DFT results

GaMg2Ru (P63/mmc), (10-10)-oriented surface, slab thickness = 3.7 Å | HSE06 | density of states N(E) averaged over approximately E_F ± 0.2 eV 0.283 states/eV per atom
Pt3Se8Sn (C2/m), neutral F interstitial (F_i), supercell of 24 atoms | rVV10 (remark: doubtful: it relaxed to a cell whose proportions differ from the given one's by over 8%) | density of states N(E) averaged over approximately E_F ± 0.4 eV 0.234 states/eV per atom
Rb2P3 (Fmmm), neutral H interstitial, 30-atom cell | HSE06 | calculated width of the largest electronic gap close to E_F 0.706 eV | calculated gap between the highest occupied and lowest unoccupied levels 0.706 eV | cell spin magnetic moment 1 μB | maximum local spin moment 0.139 μB
γ-Ba4O9Ta2 (P63/m), Bi substituting for Ba (Bi_Ba) (site 3 of 3), 1/8 substitution | SevenNet-l3i5 (machine-learned potential) | substitutional energy 5.15 eV
K2CaSn2S4 (C2/m), (100) surface, 13.0 Å film | HSE06 | ionization energy 4.42 eV
Ir2MnTe6, (010)-cut slab, slab thickness of about 8 Å, indexed in the ordered cell, Ir atoms nearest the surface replaced with Ru | PBEsol | mean nearest-neighbour (NN) spacing 2.529 Å | thickness d from the bottommost to the topmost atom 6.153 Å | nearest-neighbour distance from a substitution site to the rest of the slab 2.466 Å
Al3In3P5Sb (Pm), Ga substituting for In (Ga_In) (next to 4 P), 1/6 substitution | GAM | calculated width of the largest electronic gap close to E_F 0.545 eV | calculated gap between the highest occupied and lowest unoccupied levels 0.545 eV
La2SSe (P4/mmm), Cl substituting for S (Cl_S), 1/8 substitution | r²SCAN | density of states N(E) averaged over approximately E_F ± 0.4 eV 0.581 states/eV per atom